First-principles data

hydroxyl-terminated wurtzite ZnO(0001) with bridging OH at a surface density of 5.6 nm⁻², C atom (bonded to H and 2 C, and to Zn of the surface) of intact adsorbed acetylacetone (enol), θ = 0.92 nm⁻² | PBEsol ΔSCF on r2SCAN+rVV10 geometries (remark: not checked against measurements; the slab has an unscreened polarization field; at best metastable, as a reacted form is lower; a bond of the surface opens) | core-level C 1s binding-energy shift (relative to C bonded to H and 2 C in gaseous Hacac) -2.84 eV
reaction Ti(N(CH3)2)3Cp(g) + 2 SiH4(g) → TiSi2(s) + CpH(g) + 3 CH3NCH2(g) + 5 H2(g) | ωB97M(2) with measured sublimation enthalpies and rev-vdW-DF2's formation energy of the solid (remark: the same calculation in ωB97M-V missed its lab check) | reaction enthalpy at 298 K 3.36 eV
HF-induced splitting of the Si–N bond in a water-solvated silicon nitride cluster (SiF₃-NHSiH₃), extra explicit waters: 6, etchant: 1 M, mechanism: associative | LC-ωPBE-D3(BJ)/SMD//B3LYP-D4 (remark: this method missed its lab check) | Gibbs energy of the reactant complex relative to the separated reactants (25 °C) 35.1 kJ/mol | Gibbs energy of the first transition state relative to the separated reactants (Si-F forms and H transfer, 25 °C) 38.9 kJ/mol | Gibbs energy of the first intermediate relative to the separated reactants (adduct, 25 °C) -6.6 kJ/mol | Gibbs energy of the second transition state relative to the separated reactants (H transfer, 25 °C) -1.7 kJ/mol | Gibbs energy of the second intermediate relative to the separated reactants (adduct, 25 °C) -17.0 kJ/mol | Gibbs energy of the third transition state relative to the separated reactants (Si-O forms, 25 °C) 2.5 kJ/mol
HfO₂(1̄11) (monoclinic, hydroxylated, terminal OH 2.3/nm², bridging OH 2.3/nm²), band of the antisymmetric Hf-O stretch of O bonded to two Hf and Ru (mixed with the antisymmetric Hf-O stretch of O bonded to three Hf and Ru; Ru-C stretch of CH bonded to two C and Ru; one mode per cell) at the reacting site after the step O-H* + RuCp2 → O-Ru(C5H5)* + CpH, A_cell = 1.3 nm² | DFT (PBEsol) (remark: not checked against measurements; the product may have lower forms; less sure, as it couples to atoms that were held) | infrared intensity (per cell, field normal to the surface) 2.7 km/mol